Computed values

We ran HSE06+D3(BJ) on aluminum on the tin site (Al(Sn)) in SnZrS2Se2 (P-1) (1/4 substitution) (remark: doubtful: it includes the strain energy of another functional's geometry) and found that its energy of substitution is -0.52 eV.
We ran PET-OMat-S (machine-learned potential) on antimony on the arsenic site (Sb(As)) (9-fold site) in Rh6ScAs4 (P-6m2) (1/12 substitution) and found that its energy of substitution is 0.42 eV.
We ran rVV10 on ReMo2TaSe8 (Pmm2) (remark: doubtful: the cells may be in different spin or electronic states, so their differences needn't come from the stated change) and found that its electronic DOS in a window of about ±0.4 eV centered on the Fermi energy is 0.471 states/eV per atom, its Hill shear modulus is 29.30 GPa and its Hill-averaged Young's modulus is 73.20 GPa.
When CaB2N3H13 (P21/c) is calculated with HSE06+D3 (remark: doubtful: two programs disagree under rVV10), the b-axis length is 6.942 angstrom and the cell parameter along the c axis is 10.01 angstrom.
We ran r2SCAN+rVV10 on Ni substituting for Rh in RhAsS (Pca21) (1 in 8) and found that its total magnetization of the cell is 1 μB and its highest spin magnetic moment among all atomic sites is 0.618 μB.
When the (11-20) face of Sn2Au2CaSr (P-3m1) (4.8 Å thick film) is calculated with DFT (LDA) (remark: doubtful: it includes the strain energy of another functional's geometry), the surface energy per unit area is 0.99 J/m².
When Te substituting for S (5-fold site) in Sc3S4 (P-1) (1 in 16) is calculated with MACE-MPA-0 (machine-learned potential), the energy of substitution is 1.77 eV.
When BaO3 (Aea2) is calculated with DFT (LDA), the conduction-band effective mass is 1.36 m₀.
When Ga2In2ScN5 (Cm) is calculated with DFT (r2SCAN), the enthalpy of formation is -0.62 eV atom⁻¹.
When a neutral missing barium atom (V(Ba)) in Zn2SrBa (P4/mmm) (32 atoms per supercell, pure elements as reference) is calculated with hybrid DFT (HSE06) (remark: doubtful: it includes the strain energy of another functional's geometry), the formation energy is 1.86 eV.
We ran DFT (r2SCAN) on ZnTi6As2 (P31m) and found that its electronic DOS in a window of about ±0.4 eV centered on the Fermi energy is 0.705 states/eV per atom.
When NbTi3S8 (P-3m1) is calculated with DFT (LDA), the electronic DOS in a window of about ±0.4 eV centered on the Fermi energy is 0.371 states/eV per atom and the energy of mixing ΔE_mix (reference states: TiS2 and NbS2, both in space group P-3m1) is -0.523 meV atom⁻¹.
We ran hybrid DFT (HSE06) on magnesium on the zinc site (Mg(Zn)) in Zn4Zr3Se (I4/mcm) (1/16 substitution) and found that its energy of substitution is 0.76 eV.
We ran hybrid DFT (HSE06) on the (100) face of SnGe4Si (I-4m2) (6.1-Å-thick slab passivated with hydrogen) and found that its slab thickness between the outermost non-H nuclei is 4.161 angstrom and its minimum pair distance r_min (H atoms omitted) is 2.393 angstrom.
We ran DFT-PBEsol on a neutral Y vacancy (3-fold site) in Y8Ge5S (I-4) (28-atom cell, from the pure elements) and found that its formation energy is 2.16 eV.
When a neutral missing platinum atom (V(Pt)) in Pt3Fe (P63/mmc) (calculated in a cell of 24 atoms) is calculated with DFT-PBEsol, the electronic DOS in a window of about ±0.4 eV centered on the Fermi energy is 0.974 states/eV per atom, the spin polarization near E_F is -22.93 % and the highest spin magnetic moment among all atomic sites is 3.230 μB.
We ran PET-MAD-S 1.6 (machine-learned potential) on Fr2Te3 (Cmc21) and found that its bulk elastic modulus is 11 GPa.
We ran hybrid DFT (HSE06) on Al15Cd4GeAs16S4 (R3m) (remark: doubtful) and found that its calculated width of the largest electronic gap close to E_F is 1.137 eV and its highest spin magnetic moment among all atomic sites is 0.029 μB.
We ran HSEsol on the (11-20) face of ZnRh2Ba (R-3m) (8.8 Å thick film) and found that its electronic DOS in a window of about ±0.2 eV centered on the Fermi energy is 0.380 states/eV per atom.
We ran DFT (r2SCAN) on manganese on the copper site (Mn(Cu)) in CuBaSi (P-6m2) (1/12 substitution) and found that its a-axis lattice constant is 4.175 angstrom, its cell parameter along the c axis is 5.034 angstrom, its average distance from the dopant site to its 3 nearest neighbors is 2.500 angstrom and its ΔV_atom/V_atom is 0.866 %.
We ran mBEEF on Al3CuRu2 (P4/mmm) and found that its electronic DOS in a window of about ±0.4 eV centered on the Fermi energy is 0.323 states/eV per atom.
We ran DFT (r2SCAN) on the (010) surface of Al2AsSb (Amm2) (8.1 Å film) and found that its WF is 4.64 eV.
We ran hybrid DFT (HSE06) on the (11-20) surface of RuTlTeO6 (P312) (7.9 Å film) (remark: doubtful) and found that its calculated electronic band gap is 0.41 eV.
When a (001) film of TbScGe (about 8 Å thick, with Y for the outermost Tb) is calculated with HSE12, the calculated electronic band gap is 0.00 eV.
When the (100) face of AgBaSeF (P4/nmm) (4.3 Å thick film) is calculated with DFT-PBEsol, the electron affinity χ is 2.98 eV.
When Mo substituting for Cr in VCr2Mn3 (P4/mmm) (1 in 8) is calculated with DFT (r2SCAN), the a-axis lattice constant is 2.829 angstrom, the cell parameter along the c axis is 8.501 angstrom, the average distance from the dopant site to its 8 nearest neighbors is 2.495 angstrom and the ΔV_atom/V_atom is 1.783 %.
We ran DFT (r2SCAN) on In substituting for V in Cs2VBr6 (Fm-3m) (1 in 4) and found that its a-axis lattice constant is 10.80 angstrom, its average distance from the dopant site to its 6 nearest neighbors is 2.703 angstrom and its ΔV_atom/V_atom is 1.541 %.
We ran DFT-PBEsol on the (001) surface of Mn6Co5Ni (Immm) (6.0 Å film) and found that its WF is 4.77 eV.
We ran DFT (LDA) on the (101) face of Au2PtMg3 (P4/mmm) (12.1 Å thick film) (remark: doubtful: it includes the strain energy of another functional's geometry) and found that its surface energy per unit area is 1.45 J/m².
We ran vdW-DF-C09 on WTa3 (R-3m) and found that its electronic DOS in a window of about ±0.4 eV centered on the Fermi energy is 1.055 states/eV per atom.
We ran hybrid DFT (HSE06) on the (010) surface of Y3RhPd2InSn2 (Amm2) (19.9 Å film) and found that its calculated electronic band gap is 0.00 eV.
When rock-salt yttrium mononitride (Fm-3m) is calculated with SCAN+rVV10, the calculated width of the largest electronic gap close to E_F is 0.574 eV and the calculated ε(lowest unoccupied) − ε(highest occupied) is 0.574 eV. In the lab, it shows a band gap of 1.5 eV.